{"compound": "B6P5N", "space_group": "P-62m", "method": "rev-vdW-DF2", "remark": "doubtful: the cell and its end members may not have kept one structure", "E_mix (ref. BN and BP, both P63/mmc) [meV per atom]": 145.5}